Calculated properties

Task: estimate the HSE06 on r²SCAN geometries result for a Ga atom (bonded to 4 O at 1.83 to 1.87 Å) in amorphous InGaZnO4 (defect-free, quenched sample 7) (remark: such values missed their lab check; a learned potential made the glass).
Answer: ⁷¹Ga quadrupole coupling constant (C_Q) -13.1 MHz